[GGA-PBEsol] V5Zn (space group Cmmm): lowest optical phonon frequency at Γ (imaginary shown as negative) = 131.4 cm-1
[HSE] Mg3RhGa2 (space group Immm), +2% uniaxial strain along [100], other dimensions held (remark: doubtful: it relaxed to a cell whose proportions differ from the given one's by over 8%): lowest optical phonon frequency at Γ (imaginary shown as negative) = 74.57 cm-1
[GGA-PBEsol] Zn4AuPt3 (space group P4/mmm): lowest optical phonon frequency at Γ (imaginary shown as negative) = 43.66 cm-1, ab-plane electron-phonon resistivity at 300 K = 6.446 micro-ohm cm, c-axis ρ_e-ph at 300 K = 5.025 micro-ohm cm, dimensionless electron–phonon coupling λ_el-ph = 0.283, mean free path of electrons at 300 K = 23.72 nm
[GGA-PBEsol] Co2LiP2 (space group I4/mmm), on the lattice of MgCo2P2: lowest optical phonon frequency at Γ (imaginary shown as negative) = 219.6 cm-1
[r²SCAN] AlSc2GaN4 (space group Pmmm): lowest optical phonon frequency at Γ (imaginary shown as negative) = 34.98 cm-1
[PET-OMat-S (machine-learned potential)] Ta4W (space group I4/m): lowest optical phonon frequency at Γ (imaginary shown as negative) = 106.1 cm-1
[rVV10] Pt2TiS2Se4 (space group P3m1), -0.5% biaxial strain in the (0001) plane: lowest optical phonon frequency at Γ (imaginary shown as negative) = 26.44 cm-1
[PET-OMAD-S+D3(BJ) (machine-learned potential)] Li6S2Se (space group I4/mmm): lowest optical phonon frequency at Γ (imaginary shown as negative) = 121.7 cm-1